DFT results

When an O atom (neighbours Zn at 1.95 Å (which has 4 O), Ga at 2.03 Å (5 O), In at 2.15 Å (3 O), In at 2.15 Å (6 O); 3.32 Å from the defect) at an O vacancy (charge +1; the missing O was bonded to 1 In, 1 Ga and 2 Zn; nearest metals In at 1.7 Å, Ga at 2.0 Å, Zn at 2.3 Å, Zn at 2.6 Å and Ga at 3.5 Å) in a-InGaZnO₄ (cooling rate 3 K/ps) is calculated with HSE06 on r²SCAN geometries (remark: a learned potential made the glass; this form is never the stable one in HSE06), the integrated s spin density within the atom's PAW sphere is 0.003 electrons and the α minus β p-electron population in the atom's PAW sphere is 0.044 electrons.